formula & symmetry & theory & computed smallest valence-to-conduction band gap at the same k-point [eV] \\
\hline
Ga₂InP₃ & I4̄m2 & hybrid DFT (HSE06) & 2.050 \\
K₂RbBr₃ & P3̄m1 & hybrid DFT (HSE06) & 5.468 \\